Calculated properties

crystal & symmetry & case & method & remark & result \\
\hline
Ag & #225 & suspended (111)-oriented film, 0.47 nm in thickness,, 2 ML, T = 300 K, I ∥ [10$\bar{1}$] & PBEsol + non-self-consistent spin-orbit coupling on rescaled r²SCAN geometries & not checked against measurements & width-normalized ballistic conductance 6.05 G₀/nm; Sharvin conductance per unit cross section G$_{Sh}$/A 1.00 ×10¹⁵ S/m²; ballistic conductance per area normalized to the bulk value 1.08; relative conductivity σ/σ$_{bulk}$ (constant-τ approximation, same τ for both) 1.05 \\
MoP & #187 & suspended (0001)-oriented film, 1.11 nm in thickness,, 7 atomic layers, Mo-terminated on both sides, ordered F adlayer of 5.5 atoms/nm² on the top surface, T = 300 K, transport along [1$\bar{1}$00] & r²SCAN & not checked against measurements; magnetic here, unlike the bulk, perhaps spuriously; functionals differ widely on its moments & width-normalized ballistic conductance 7.33 G₀/nm; Sharvin conductance per unit cross section G$_{Sh}$/A 0.510 ×10¹⁵ S/m²; ballistic conductance per area normalized to the bulk value 0.860; relative conductivity σ/σ$_{bulk}$ (constant-τ approximation, same τ for both) 0.403; percentage of ballistic conductance carried by majority-spin electrons 51 %; ballistic conductance normalised by that of the bare film for the same transport direction 0.883 \\
Ni$_2$Si & #62 & suspended (010)-oriented film, 0.18 nm in thickness,, 1 monolayer, 300 K, transport along [001] & r²SCAN & not checked against measurements; magnetic here, unlike the bulk, perhaps spuriously & ballistic conductance per width G/W at -0.2 eV relative to the Fermi level 2.32 G₀/nm; ballistic conductance per width G/W at -0.1 eV relative to the Fermi level 2.17 G₀/nm; ballistic conductance per width G/W at +0.1 eV relative to the Fermi level 1.94 G₀/nm; ballistic conductance per width G/W at +0.2 eV relative to the Fermi level 1.89 G₀/nm \\
WC & #187 & suspended (0001)-oriented film, 0.43 nm in thickness,, 3-atomic-layer slab, W termination on both surfaces, 300 K, current ∥ [1$\bar{1}$00] & PBEsol on rescaled r²SCAN geometries & not checked against measurements; very sensitive to the Fermi level & ballistic conductance per width G/W at -0.2 eV relative to the Fermi level 3.48 G₀/nm; ballistic conductance per width G/W at -0.1 eV relative to the Fermi level 3.07 G₀/nm; ballistic conductance per width G/W at +0.1 eV relative to the Fermi level 5.38 G₀/nm; ballistic conductance per width G/W at +0.2 eV relative to the Fermi level 6.70 G₀/nm \\
MoSi$_2$ & #139 & suspended (110)-oriented film, 0.45 nm in thickness,, 2 ML, T = 300 K, I ∥ [1$\bar{1}$0] & r²SCAN & not checked against measurements & width-normalized ballistic conductance 3.99 G₀/nm; Sharvin conductance per unit cross section G$_{Sh}$/A 0.683 ×10¹⁵ S/m²; ballistic conductance per area normalized to the bulk value 6.07; relative conductivity σ/σ$_{bulk}$ (constant-τ approximation, same τ for both) 5.00 \\
Cu & #225 & suspended (110)-oriented film, 0.76 nm in thickness,, 6 ML, T = 300 K, I ∥ [001] & r²SCAN & not checked against measurements & ballistic conductance per width G/W at -0.2 eV relative to the Fermi level 9.73 G₀/nm; ballistic conductance per width G/W at -0.1 eV relative to the Fermi level 9.95 G₀/nm; ballistic conductance per width G/W at +0.1 eV relative to the Fermi level 10.4 G₀/nm; ballistic conductance per width G/W at +0.2 eV relative to the Fermi level 10.1 G₀/nm \\
RuSi & Pm-3m & free-standing 0.62 nm thick (110) film, 3 atomic layers, 300 K, current along [1-10] & PBEsol on rescaled r²SCAN geometries & not checked against measurements & width-normalized ballistic conductance 6.80 G₀/nm; Sharvin conductance per unit cross section G$_{Sh}$/A 0.853 ×10¹⁵ S/m²; ballistic conductance per area normalized to the bulk value 1.89; relative conductivity σ/σ$_{bulk}$ (constant-τ approximation, same τ for both) 1.12 \\
WSi$_2$ & #139 & suspended (110)-oriented film, 0.68 nm in thickness,, slab of 3 atomic layers, ordered N adlayer (5.6 atoms/nm²) on the top surface, 300 K, transport along [1$\bar{1}$$\bar{1}$] & r²SCAN & not checked against measurements & ballistic conductance per width G/W at -0.2 eV relative to the Fermi level 6.38 G₀/nm; ballistic conductance per width G/W at -0.1 eV relative to the Fermi level 5.89 G₀/nm; ballistic conductance per width G/W at +0.1 eV relative to the Fermi level 5.69 G₀/nm; ballistic conductance per width G/W at +0.2 eV relative to the Fermi level 4.64 G₀/nm \\
ZrN & #225 & suspended (100)-oriented film, 1.83 nm in thickness,, 8 ML, T = 300 K, I ∥ [011] & PBEsol + non-self-consistent spin-orbit coupling on rescaled r²SCAN geometries & not checked against measurements & ballistic conductance per width G/W at -0.2 eV relative to the Fermi level 22.5 G₀/nm; ballistic conductance per width G/W at -0.1 eV relative to the Fermi level 23.3 G₀/nm; ballistic conductance per width G/W at +0.1 eV relative to the Fermi level 24.2 G₀/nm; ballistic conductance per width G/W at +0.2 eV relative to the Fermi level 25.6 G₀/nm \\
Au & #225 & suspended (111)-oriented film, 2.38 nm in thickness,, 10 ML, T = 300 K, I ∥ [1$\bar{2}$1] & PBEsol on rescaled r²SCAN geometries & not checked against measurements & ballistic conductance per width G/W at -0.2 eV relative to the Fermi level 25.4 G₀/nm; ballistic conductance per width G/W at -0.1 eV relative to the Fermi level 25.7 G₀/nm; ballistic conductance per width G/W at +0.1 eV relative to the Fermi level 26.3 G₀/nm; ballistic conductance per width G/W at +0.2 eV relative to the Fermi level 26.6 G₀/nm \\
CoSi & P213 & free-standing 0.88 nm thick (100) film, 16 atomic layers, both faces Co/Si-terminated and cut 0.87 Å above the next Co/Si layer, 300 K, current along the less conductive in-plane <100> axis & PBEsol + non-self-consistent spin-orbit coupling on rescaled r²SCAN geometries & not checked against measurements; functionals differ widely on its moments & width-normalized ballistic conductance 4.42 G₀/nm; Sharvin conductance per unit cross section G$_{Sh}$/A 0.390 ×10¹⁵ S/m²; ballistic conductance per area normalized to the bulk value 5.25; relative conductivity σ/σ$_{bulk}$ (constant-τ approximation, same τ for both) 4.07 \\
Ir & #225 & suspended (110)-oriented film, 1.36 nm in thickness,, 10 ML, T = 300 K, I ∥ [001] & RPBE on rescaled r²SCAN geometries & not checked against measurements & width-normalized ballistic conductance 20.3 G₀/nm; Sharvin conductance per unit cross section G$_{Sh}$/A 1.14 ×10¹⁵ S/m²; ballistic conductance per area normalized to the bulk value 0.568; relative conductivity σ/σ$_{bulk}$ (constant-τ approximation, same τ for both) 0.283 \\
Mo & #229 & suspended (100)-oriented film, 0.63 nm in thickness,, slab of 4 atomic layers, ordered H adlayer (10.1 atoms/nm²) on the top surface, 300 K, transport along [011] & RPBE on rescaled r²SCAN geometries & not checked against measurements & width-normalized ballistic conductance 8.43 G₀/nm; Sharvin conductance per unit cross section G$_{Sh}$/A 1.03 ×10¹⁵ S/m²; ballistic conductance per area normalized to the bulk value 0.881; relative conductivity σ/σ$_{bulk}$ (constant-τ approximation, same τ for both) 0.466 \\
Co & #194 & suspended (10$\bar{1}$0)-oriented film, 0.64 nm in thickness,, 6 atomic layers, both surfaces Co-terminated and cleaved 0.71 Å above the next layer, T = 300 K, transport along [0001] & RPBE on rescaled PBEsol geometries & not checked against measurements & ballistic conductance per width G/W at -0.2 eV relative to the Fermi level 8.77 G₀/nm; ballistic conductance per width G/W at -0.1 eV relative to the Fermi level 7.86 G₀/nm; ballistic conductance per width G/W at +0.1 eV relative to the Fermi level 7.62 G₀/nm; ballistic conductance per width G/W at +0.2 eV relative to the Fermi level 9.24 G₀/nm \\
W & #229 & suspended (110)-oriented film, 0.9 nm in thickness,, 4 ML, T = 300 K, I ∥ [1$\bar{1}$$\bar{1}$] & RPBE on rescaled r²SCAN geometries & not checked against measurements & ballistic conductance per width G/W at -0.2 eV relative to the Fermi level 15.4 G₀/nm; ballistic conductance per width G/W at -0.1 eV relative to the Fermi level 15.4 G₀/nm; ballistic conductance per width G/W at +0.1 eV relative to the Fermi level 15.7 G₀/nm; ballistic conductance per width G/W at +0.2 eV relative to the Fermi level 17.0 G₀/nm \\
Os & #194 & suspended (0001)-oriented film, 2.38 nm in thickness,, 11 ML, T = 300 K, I ∥ [1$\bar{1}$00] & PBEsol + non-self-consistent spin-orbit coupling on rescaled r²SCAN geometries & not checked against measurements & ballistic conductance per width G/W at -0.2 eV relative to the Fermi level 36.5 G₀/nm; ballistic conductance per width G/W at -0.1 eV relative to the Fermi level 37.1 G₀/nm; ballistic conductance per width G/W at +0.1 eV relative to the Fermi level 36.8 G₀/nm; ballistic conductance per width G/W at +0.2 eV relative to the Fermi level 37.4 G₀/nm \\
Al$_3$Sc & #221 & suspended (100)-oriented film, 0.61 nm in thickness,, 3 atomic layers, Al-terminated on both sides, ordered Cl adlayer of 6 atoms/nm² on the top surface, T = 300 K, transport along [011] & PBEsol on rescaled r²SCAN geometries & not checked against measurements & ballistic conductance per width G/W at -0.2 eV relative to the Fermi level 4.29 G₀/nm; ballistic conductance per width G/W at -0.1 eV relative to the Fermi level 4.33 G₀/nm; ballistic conductance per width G/W at +0.1 eV relative to the Fermi level 4.73 G₀/nm; ballistic conductance per width G/W at +0.2 eV relative to the Fermi level 4.63 G₀/nm \\
TiSi$_2$ & #70 & suspended (001)-oriented film, 0.64 nm in thickness,, a < b < c setting, 3 atomic layers thick, ordered O adlayer on the top surface at 5.1 atoms/nm², T = 300 K, transport along [100] & PBEsol on rescaled r²SCAN geometries & not checked against measurements & ballistic conductance per width G/W at -0.2 eV relative to the Fermi level 2.90 G₀/nm; ballistic conductance per width G/W at -0.1 eV relative to the Fermi level 2.64 G₀/nm; ballistic conductance per width G/W at +0.1 eV relative to the Fermi level 2.95 G₀/nm; ballistic conductance per width G/W at +0.2 eV relative to the Fermi level 3.80 G₀/nm \\
CoAl & #221 & suspended (110)-oriented film, 3.99 nm in thickness,, 20 ML, T = 300 K, I ∥ [1$\bar{1}$0] & r²SCAN on rescaled PBEsol geometries & not checked against measurements & width-normalized ballistic conductance 17.1 G₀/nm; Sharvin conductance per unit cross section G$_{Sh}$/A 0.333 ×10¹⁵ S/m²; ballistic conductance per area normalized to the bulk value 0.878; relative conductivity σ/σ$_{bulk}$ (constant-τ approximation, same τ for both) 0.715 \\
Ta & #229 & suspended (110)-oriented film, 2.34 nm in thickness,, 10 ML, T = 300 K, I ∥ [1$\bar{1}$$\bar{1}$] & r²SCAN & not checked against measurements & ballistic conductance per width G/W at -0.2 eV relative to the Fermi level 45.4 G₀/nm; ballistic conductance per width G/W at -0.1 eV relative to the Fermi level 43.5 G₀/nm; ballistic conductance per width G/W at +0.1 eV relative to the Fermi level 39.3 G₀/nm; ballistic conductance per width G/W at +0.2 eV relative to the Fermi level 37.2 G₀/nm \\
CoSi$_2$ & #225 & suspended (100)-oriented film, 1.24 nm in thickness,, 9 atomic layers, Si-terminated on both sides, ordered F adlayer of 7.1 atoms/nm² on the top surface, T = 300 K, transport along [011] & r²SCAN & not checked against measurements & width-normalized ballistic conductance 12.9 G₀/nm; Sharvin conductance per unit cross section G$_{Sh}$/A 0.805 ×10¹⁵ S/m²; ballistic conductance per area normalized to the bulk value 1.01; relative conductivity σ/σ$_{bulk}$ (constant-τ approximation, same τ for both) 0.788; ballistic conductance normalised by that of the bare film for the same transport direction 0.966 \\
TiSi & #62 & suspended (001)-oriented film, 1.25 nm in thickness,, 20-atomic-layer slab, Si/Ti-terminated on both sides with an as-cut spacing of 1.13 Å to the next Si/Ti layer, transport along [010] at 300 K & PBEsol on rescaled r²SCAN geometries & not checked against measurements & width-normalized ballistic conductance 6.27 G₀/nm; Sharvin conductance per unit cross section G$_{Sh}$/A 0.391 ×10¹⁵ S/m²; ballistic conductance per area normalized to the bulk value 1.49; relative conductivity σ/σ$_{bulk}$ (constant-τ approximation, same τ for both) 0.959 \\
Al & Fm-3m & free-standing 0.69 nm thick (111) film, 3 atomic layers, with 7.3 O atoms/nm² adsorbed in an ordered layer on the top face, 300 K, current along [10-1] & r²SCAN & not checked against measurements & width-normalized ballistic conductance 5.85 G₀/nm; Sharvin conductance per unit cross section G$_{Sh}$/A 0.656 ×10¹⁵ S/m²; ballistic conductance per area normalized to the bulk value 0.478; relative conductivity σ/σ$_{bulk}$ (constant-τ approximation, same τ for both) 0.262; ballistic conductance normalised by that of the bare film for the same transport direction 0.549 \\
RhAl & #221 & suspended (100)-oriented film, 0.45 nm in thickness,, 3-atomic-layer slab, Al termination on both surfaces, 300 K, current ∥ [010] & RPBE on rescaled r²SCAN geometries & not checked against measurements; the relaxation wasn't fully converged; functionals differ widely on its moments & width-normalized ballistic conductance 6.55 G₀/nm; Sharvin conductance per unit cross section G$_{Sh}$/A 1.12 ×10¹⁵ S/m²; ballistic conductance per area normalized to the bulk value 2.34; relative conductivity σ/σ$_{bulk}$ (constant-τ approximation, same τ for both) 1.72; percentage of ballistic conductance carried by majority-spin electrons 56 % \\